Computed values

* monoclinic scandium indium aluminum nitride (Sc3In2Al3N8) [#10], substitutional Sn on the Al site (site 1 of 2), 1 of 6 replaced: r²SCAN substitutional energy 4.61 eV
* cubic BaZrO3, substitutional Ce on the Zr site, 1 of 7 replaced: revTPSS (remark: doubtful: it includes the strain energy of another functional's geometry) substitutional energy 1.27 eV
* rhombohedral cesium rubidium tin oxide (CsRbSn2O3) [#166], substitutional N on the O site, 1 of 12 replaced: r²SCAN+D3(BJ) (remark: doubtful: it includes the strain energy of another functional's geometry) substitutional energy 4.66 eV
* tetragonal intermetallic La2Rh3CuGa4 [#115], substitutional Sn on the Ga site (site 2 of 3), 1 of 16 replaced: PBEsol substitutional energy 0.19 eV
* cubic rubidium potassium cobalt hydride (Rb2KCoH6) [#225], substitutional Ca on the Rb site, 1 of 8 replaced: SCAN (remark: doubtful: it includes the strain energy of another functional's geometry) substitutional energy 0.72 eV
* Mg4La2PdAu [Amm2], Ni substituting for Au, 1 in 4: PET-OMat-S (machine-learned potential) substitutional energy 1.11 eV
* orthorhombic CuSiO3 [#51], substitutional Ca on the Cu site, 1 of 8 replaced: HSE06+D3(BJ) (remark: not the ground state) substitutional energy -4.76 eV
* MgZn5S4Se2 [Cm], In substituting for Zn (site 4 of 5), 1 in 10: optB88-vdW (remark: doubtful: it includes the strain energy of another functional's geometry) substitutional energy 1.65 eV
* D019 Ti3In [#194], substitutional Bi on the Ti site, 1 of 18 replaced: PBEsol substitutional energy 0.69 eV
* orthorhombic SnSi3CGe3 [#38], substitutional In on the Si site (4-fold site), 1 of 12 replaced: HSE06 (remark: doubtful: it includes the strain energy of another functional's geometry) substitutional energy -1.15 eV
* monoclinic intermetallic Li4Ba3Bi4 [#12], substitutional Sb on the Bi site (6-fold site), 1 of 12 replaced: PBEsol substitutional energy -0.25 eV
* tetragonal strontium magnesium germanide (SrMg6Ge2) [#123], substitutional Ga on the Ge site, 1 of 8 replaced: BEEF-vdW substitutional energy 0.17 eV
* Ga3PAsSb [P21], Sn substituting for Sb, 1 in 8: PET-OMat-S+D3(BJ) (machine-learned potential) substitutional energy 0.55 eV
* triclinic Cd4HgS4Se [#1], substitutional As on the S site (site 4 of 4), 1 of 12 replaced: r²SCAN+D3(BJ) substitutional energy 2.09 eV
* Sr2TiRuO6 [Fm-3m], K substituting for Sr, 1 in 8: r²SCAN substitutional energy 2.95 eV
* tetragonal In7P5As2 [#119], substitutional Zn on the In site (site 2 of 4), 1 of 14 replaced: LDA (remark: doubtful: it includes the strain energy of another functional's geometry) substitutional energy 0.59 eV